DFT results

[r2SCAN meta-GGA] a-InGaZnO4 cooled at a rate of 3 × 10¹² K/s, O atom (bonded to 3 In and 1 Ga; 3.81 Å from the defect) at an O vacancy holding one H (charge -1; as H on metal; the missing O was bonded to 3 Ga; nearest metals Ga at 1.9 Å, Ga at 2.4 Å, Ga at 2.5 Å, Ga at 2.7 Å and Zn at 3.4 Å) (remark: such values missed their lab check; a learned potential made the glass; it may ionize in a larger cell; metals trap two of the electrons, and in HSE06 such forms are almost never as stable as charge +1; the sign means little, as η is near 1): C_Q(¹⁷O) = -2.91 MHz, electric field gradient asymmetry parameter = 0.94